First-principles data

With scalar-relativistic LDA, we obtain for an isolated pair of neutral Zn and Cd atoms (lowest electronic state found, relative to the separate atoms) (remark: not checked against measurements) a V(r = 1.4 Å) of 27.40 eV, a V(r = 1.5 Å) of 17.78 eV, a V(r = 1.6 Å) of 11.58 eV, a V(r = 1.8 Å) of 4.882 eV, a V(r = 2 Å) of 1.961 eV and a V(r = 2.2 Å) of 0.672 eV. Calculations on an isolated system of one neutral tantalum atom and one neutral bismuth atom (lowest electronic state found, relative to the separated-atom limit) with scalar-relativistic PBE0 (remark: not checked against measurements; lacks spin-orbit coupling, which matters here) yield a V(r = 1.2 Å) of 150.0 eV, a V(r = 1.3 Å) of 99.81 eV, a V(r = 1.4 Å) of 66.27 eV, a V(r = 1.5 Å) of 43.98 eV, a V(r = 1.6 Å) of 29.04 eV and a V(r = 1.8 Å) of 11.53 eV. Calculations on an isolated system of one neutral aluminum atom and one neutral rhenium atom (lowest electronic state found, relative to the separated-atom limit) with scalar-relativistic r2SCAN (remark: not checked against measurements; lacks spin-orbit coupling, which matters here) yield a V(r = 1.5 Å) of 12.06 eV, a V(r = 1.6 Å) of 7.084 eV, a V(r = 1.8 Å) of 1.427 eV, a V(r = 2 Å) of -0.999 eV and a V(r = 2.2 Å) of -1.780 eV. Calculations on an isolated pair of neutral V and W atoms (lowest electronic state found, relative to the separate atoms) with scalar-relativistic PBE0 (remark: not checked against measurements; lacks spin-orbit coupling, which matters here) yield a V(r = 1 Å) of 121.4 eV, a V(r = 1.1 Å) of 70.24 eV, a V(r = 1.2 Å) of 39.53 eV, a V(r = 1.3 Å) of 21.04 eV, a V(r = 1.4 Å) of 10.20 eV and a V(r = 1.5 Å) of 4.195 eV. With scalar-relativistic Hartree-Fock, we obtain for an isolated system of one neutral aluminum atom and one neutral tantalum atom (lowest electronic state found, relative to the separated-atom limit) (remark: not checked against measurements) a V(r = 0.6 Å) of 745.4 eV, a V(r = 0.7 Å) of 436.9 eV and a V(r = 0.8 Å) of 274.9 eV. Calculations on an isolated pair of neutral H and As atoms (lowest electronic state found, relative to the separate atoms) with scalar-relativistic CCSD(T) (remark: not checked against measurements) yield a V(r = 0.25 Å) of 430.4 eV, a V(r = 0.3 Å) of 280.6 eV, a V(r = 0.35 Å) of 192.6 eV, a V(r = 0.4 Å) of 138.1 eV, a V(r = 0.45 Å) of 102.4 eV and a V(r = 0.5 Å) of 77.59 eV. Calculations on an isolated system of one neutral lutetium atom and one neutral iridium atom (lowest electronic state found, relative to the separated-atom limit) with scalar-relativistic MP2 (remark: not checked against measurements; lacks spin-orbit coupling, which matters here; less sure, as one determinant describes the pair poorly; far from CCSD(T), as second order isn't enough) yield a V(r = 1.5 Å) of 15.34 eV. Calculations on an isolated system of one neutral helium atom and one neutral lutetium atom (lowest electronic state found, relative to the separated-atom limit) with scalar-relativistic Hartree-Fock (remark: not checked against measurements) yield a V(r = 0.35 Å) of 647.2 eV, a V(r = 0.4 Å) of 457.1 eV, a V(r = 0.45 Å) of 330.2 eV, a V(r = 0.5 Å) of 242.8 eV, a V(r = 0.6 Å) of 137.7 eV and a V(r = 0.7 Å) of 83.47 eV. Calculations on an isolated system of one neutral boron atom and one neutral hafnium atom (lowest electronic state found, relative to the separated-atom limit) with scalar-relativistic MP2 (remark: not checked against measurements; lacks spin-orbit coupling, which matters here) yield a V(r = 0.7 Å) of 183.8 eV, a V(r = 0.8 Å) of 108.7 eV, a V(r = 0.9 Å) of 64.24 eV, a V(r = 1 Å) of 38.06 eV, a V(r = 1.1 Å) of 22.77 eV and a V(r = 1.4 Å) of 3.762 eV. Calculations on an isolated pair of neutral Cr and Pt atoms (lowest electronic state found, relative to the separate atoms) with scalar-relativistic MP2 (remark: not checked against measurements) yield a V(r = 0.8 Å) of 405.4 eV and a V(r = 0.9 Å) of 237.5 eV. With scalar-relativistic LDA, we obtain for an isolated system of one neutral neon atom and one neutral indium atom (lowest electronic state found, relative to the separated-atom limit) (remark: not checked against measurements) a V(r = 0.5 Å) of 966.6 eV, a V(r = 0.6 Å) of 544.5 eV, a V(r = 0.7 Å) of 325.4 eV, a V(r = 0.8 Å) of 204.6 eV, a V(r = 0.9 Å) of 132.9 eV and a V(r = 1 Å) of 86.09 eV. With scalar-relativistic ωB97M-V, we obtain for an isolated system of one neutral chlorine atom and one neutral cadmium atom (lowest electronic state found, relative to the separated-atom limit) (remark: not checked against measurements) a V(r = 0.25 Å) of 8636.2 eV, a V(r = 0.3 Å) of 5763.1 eV, a V(r = 0.35 Å) of 3964.5 eV, a V(r = 0.4 Å) of 2771.4 eV, a V(r = 0.5 Å) of 1480.7 eV and a V(r = 0.6 Å) of 867.6 eV. Calculations on an isolated system of one neutral lithium atom and one neutral silicon atom (lowest electronic state found, relative to the separated-atom limit) with scalar-relativistic ωB97M-V (remark: not checked against measurements) yield a V(r = 1.2 Å) of 8.206 eV, a V(r = 1.3 Å) of 5.877 eV, a V(r = 1.4 Å) of 4.132 eV, a V(r = 1.5 Å) of 2.739 eV, a V(r = 1.6 Å) of 1.368 eV and a V(r = 1.8 Å) of -0.397 eV. Calculations on an isolated pair of neutral H and Co atoms (lowest electronic state found, relative to the separate atoms) with scalar-relativistic ωB97M-V (remark: not checked against measurements) yield a V(r = 1.2 Å) of -1.326 eV. Calculations on an isolated system of one neutral cadmium atom and one neutral indium atom (lowest electronic state found, relative to the separated-atom limit) with scalar-relativistic PBE0 (remark: not checked against measurements) yield a V(r = 0.8 Å) of 658.8 eV, a V(r = 0.9 Å) of 415.7 eV, a V(r = 1 Å) of 270.2 eV, a V(r = 1.1 Å) of 178.6 eV, a V(r = 1.2 Å) of 116.8 eV and a V(r = 1.3 Å) of 75.81 eV. With scalar-relativistic Hartree-Fock, we obtain for an isolated pair of neutral Sc and Se atoms (lowest electronic state found, relative to the separate atoms) (remark: not checked against measurements) a V(r = 0.25 Å) of 7789.2 eV, a V(r = 0.3 Å) of 5071.9 eV, a V(r = 0.35 Å) of 3500.0 eV, a V(r = 0.4 Å) of 2510.2 eV, a V(r = 0.45 Å) of 1765.4 eV and a V(r = 0.5 Å) of 1266.4 eV.